First-principles data

Formula & System & Functional & Remark & Result \\
\hline
In2O3 with an amorphous structure & O atom (bonded to 4 In; 3.77 Å from the defect) at an O vacancy holding two H (charge +2; as one H on metal and a hydroxyl; the missing O was bonded to 4 In; nearest metals In at 2.1 Å, In at 2.1 Å, In at 2.4 Å, In at 2.6 Å and In at 3.5 Å) & LAK on r2SCAN geometries & such values missed their lab check; a learned potential made the glass & ¹⁷O C_Q 4.79 MHz \\
non-crystalline In–Ga–Zn oxide with [In]:[Ga]:[Zn] = 1:1:4 & O atom (bonded to 1 In and 3 Zn; 3.43 Å from the defect) at interstitial H (charge -1; as a hydroxyl; nearest metals Zn at 2.5 Å, In at 2.6 Å, Zn at 2.9 Å, In at 2.9 Å and Zn at 3.4 Å) & r²SCAN & such values missed their lab check; a learned potential made the glass; metals trap two of the electrons, and in HSE06 such forms are almost never as stable as charge +1; includes a lasting rearrangement of the glass & ¹⁷O C_Q -2.41 MHz; EFG tensor asymmetry 0.82 \\
amorphous Ga-Zn oxide (Ga:Zn = 5:1) & O atom (bonded to 3 Ga; 2.55 Å from the defect) at interstitial H (charge -1; as H on metal; nearest metals Ga at 1.6 Å, Ga at 1.6 Å, Ga at 2.9 Å, Ga at 3.0 Å and Ga at 3.3 Å) & HSE06 on r2SCAN geometries & such values missed their lab check; a learned potential made the glass; usually not the lowest form at this charge & ¹⁷O C_Q 6.80 MHz \\
non-crystalline In–Ga–Zn oxide with [In]:[Ga]:[Zn] = 1:3:6 & O atom (bonded to 2 In and 2 Zn at 1.99 to 2.16 Å), quenched, defect-free, sample ID 8 & LAK on r2SCAN geometries & such values missed their lab check; a learned potential made the glass & ¹⁷O C_Q -1.75 MHz \\
amorphous gallium-zinc oxide (2:1 Ga:Zn) & O atom (bonded to 2 Ga and 2 Zn at 1.87 to 2.17 Å), quenched, defect-free, sample ID 5 & r2SCAN with semicore states & such values missed their lab check; a learned potential made the glass & ¹⁷O C_Q -4.46 MHz \\
non-crystalline In–Ga–Zn oxide with [In]:[Ga]:[Zn] = 1:1:2 & O atom (neighbours Zn at 1.96 Å (which has 3 O), Ga at 2.03 Å (3 O), In at 2.13 Å (5 O), Zn at 2.19 Å (4 O); 2.96 Å from the defect) at an O vacancy (charge 0; the missing O was bonded to 2 In, 1 Ga and 1 Zn; nearest metals Ga at 1.6 Å, In at 1.9 Å, Zn at 2.3 Å, In at 2.7 Å and Ga at 3.0 Å) & HSE06 on r2SCAN geometries & such values missed their lab check; a learned potential made the glass; includes a lasting rearrangement of the glass; the sign means little, as η is near 1 & ¹⁷O C_Q 3.58 MHz; EFG tensor asymmetry 0.92 \\
non-crystalline In–Ga–Zn oxide with [In]:[Ga]:[Zn] = 1:4:1 & O atom (bonded to 2 Ga and 1 Zn; 3.97 Å from the defect) at interstitial H (charge -1; as a hydroxyl; nearest metals Zn at 2.7 Å, In at 2.7 Å, In at 3.1 Å, Zn at 3.2 Å and Ga at 3.3 Å) & LAK on r2SCAN geometries & such values missed their lab check; a learned potential made the glass; metals trap two of the electrons, and in HSE06 such forms are almost never as stable as charge +1 & ¹⁷O C_Q 4.95 MHz \\
amorphous gallium-zinc oxide (1:5 Ga:Zn) & O atom (bonded to 4 Zn at 1.94 to 2.12 Å), quenched, defect-free, sample ID 6 & r2SCAN with semicore states & such values missed their lab check; a learned potential made the glass; the sign means little, as η is near 1 & ¹⁷O C_Q 1.45 MHz \\
amorphous In-Zn oxide (In:Zn = 5:1) & O atom (bonded to 4 In; 2.93 Å from the defect) at interstitial H (charge -1; as H on metal; nearest metals Zn at 1.8 Å, In at 2.0 Å, In at 3.3 Å, In at 3.3 Å and In at 3.4 Å) & HSE06 on r2SCAN geometries & such values missed their lab check; a learned potential made the glass; usually not the lowest form at this charge & ¹⁷O C_Q -3.33 MHz \\
amorphous In-Ga oxide (In:Ga = 3:1) & O atom (bonded to 2 In and 1 Ga; 3.33 Å from the defect) at an O vacancy (charge 0; the missing O was bonded to 2 In and 2 Ga; nearest metals Ga at 1.7 Å, In at 2.3 Å, Ga at 2.4 Å, In at 2.5 Å and Ga at 3.5 Å) & LAK on r2SCAN geometries & such values missed their lab check; a learned potential made the glass; the structure isn't a minimum in HSE06; it may ionize in a larger cell & ¹⁷O C_Q 5.91 MHz \\
Ga2O3 with an amorphous structure & O atom (bonded to 3 Ga; 2.49 Å from the defect) at an O vacancy with one H 2.3 Å away (charge -1; as H on metal; the missing O was bonded to 3 Ga; the metals nearest to the vacant site are Ga at 1.0 Å, Ga at 1.7 Å, Ga at 3.0 Å, Ga at 3.5 Å and Ga at 3.6 Å) & HSE06 on r2SCAN geometries & such values missed their lab check; a learned potential made the glass; metals trap two of the electrons; includes a lasting rearrangement of the glass & ¹⁷O C_Q 6.42 MHz \\
non-crystalline In–Ga–Zn oxide with [In]:[Ga]:[Zn] = 5:1:3 & O atom (bonded to 3 In and 1 Zn at 2.01 to 2.27 Å), quenched, defect-free, sample ID 6 & LAK on r2SCAN geometries & such values missed their lab check; a learned potential made the glass & ¹⁷O C_Q -2.64 MHz \\
non-crystalline In–Ga–Zn oxide with [In]:[Ga]:[Zn] = 10:1:1 & O atom (bonded to 3 In and 1 Zn; 2.75 Å from the defect) at interstitial H (charge -1; as H on metal; nearest metals Zn at 1.9 Å, Ga at 2.0 Å, In at 2.1 Å, In at 3.1 Å and In at 3.1 Å) & HSE06 on r2SCAN geometries & such values missed their lab check; a learned potential made the glass; usually not the lowest form at this charge & ¹⁷O C_Q 4.03 MHz \\
amorphous indium-gallium oxide (1:2 In:Ga) & O atom (bonded to 3 In and 1 Ga at 1.95 to 2.24 Å), quenched, defect-free, sample ID 3 & LAK on r2SCAN geometries & such values missed their lab check; a learned potential made the glass; the sign means little, as η is near 1 & ¹⁷O C_Q 1.15 MHz \\
amorphous indium-zinc oxide (1:2 In:Zn) & O atom (bonded to 4 Zn; 1.80 Å from the defect) at interstitial H (charge -1; as a hydroxyl; nearest metals Zn at 2.2 Å, Zn at 2.2 Å, Zn at 2.6 Å, In at 2.7 Å and In at 2.9 Å) & r²SCAN & such values missed their lab check; a learned potential made the glass; it may ionize in a larger cell; metals trap two of the electrons, and in HSE06 such forms are almost never as stable as charge +1; the sign means little, as η is near 1 & ¹⁷O C_Q -3.01 MHz; EFG tensor asymmetry 0.99 \\
non-crystalline In–Ga–Zn oxide with [In]:[Ga]:[Zn] = 1:2:1 & O atom (bonded to 1 In, 1 Ga and 1 Zn; 3.31 Å from the defect) at an O vacancy (charge 0; the missing O was bonded to 1 In, 1 Ga and 1 Zn; nearest metals Ga at 1.6 Å, Zn at 1.8 Å, In at 2.5 Å, Zn at 3.2 Å and Ga at 3.3 Å) & r²SCAN & such values missed their lab check; a learned potential made the glass & ¹⁷O C_Q 5.45 MHz; EFG tensor asymmetry 0.28 \\